{"formula": "Zr in place of one Cu atom 4.1 Å below the Cu(111) surface", "xc": "rev-vdW-DF2", "remark": "this method missed its lab check on pure metals", "substitutional energy of Zr at the Cu site (μ_Zr and μ_Cu from the pure solids) [eV]": 0.47}
{"formula": "Pd on W's site in amorphous WSi2", "case": "mean over sites", "xc": "r2SCAN", "remark": "not checked against measurements; a learned potential made the glass", "substitutional defect formation energy (bulk Pd and bulk W reservoirs) [eV]": 0.01}
{"formula": "H_Si defect 5.0 Å beneath the Ni/Si-terminated (010) surface of NiSi", "case": "b<a<c, H to one side of the vacancy, vacancy creation included", "xc": "rev-vdW-DF2", "remark": "this method missed its lab check on pure metals", "E_f(H_Si) with μ_H = ½ E(H2, g) and μ_Si from bulk Si [eV]": 1.57}
{"formula": "Sb_W substitutional defect in amorphous W39Si23N38", "case": "mean across local environments, one per site", "xc": "PBEsol on r2SCAN geometries", "remark": "not checked against measurements; a learned potential made the glass", "substitutional defect formation energy (bulk Sb and bulk W reservoirs) [eV]": 1.66}
{"formula": "ferromagnetic Ni(100) with one Ni atom at a depth of 3.4 Å replaced by Ta", "xc": "rev-vdW-DF2", "remark": "this method missed its lab check on pure metals", "substitution energy of Ta for Ni relative to solid Ta and ferromagnetic bulk Ni [eV]": -1.00, "segregation energy ΔE_seg referenced to a like site 5.2 Å beneath the surface (negative values favour this site) [eV]": 0.01}
{"formula": "La_Ti substitutional defect in amorphous TiSi", "case": "mean across local environments, one per site", "xc": "r2SCAN", "remark": "not checked against measurements; a learned potential made the glass", "substitutional defect formation energy (bulk La and bulk Ti reservoirs) [eV]": 1.59}
{"formula": "substitutional H atom in the top layer of Mo(100)", "case": "including vacancy formation, with H sitting at the side of the vacancy", "xc": "BEEF-vdW on rescaled rev-vdW-DF2 geometries", "remark": "the same calculation in rev-vdW-DF2 missed its lab check on pure metals; metastable, as the impurity lies lower away from the site", "E_f(H_Mo) with μ_H = ½ E(H2, g) and μ_Mo from bulk Mo [eV]": 0.06, "segregation energy ΔE_seg referenced to a like site 4.6 Å beneath the surface (negative values favour this site) [eV]": -3.06}
{"formula": "Ni_Si defect 3.8 Å beneath the Co/Si-terminated (110) surface of CoSi2", "xc": "RPBE on rescaled rev-vdW-DF2 geometries", "remark": "the same calculation in rev-vdW-DF2 missed its lab check on pure metals", "energy of substituting an atom from ferromagnetic solid nickel for silicon, with the removed atom going to solid silicon [eV]": 0.90}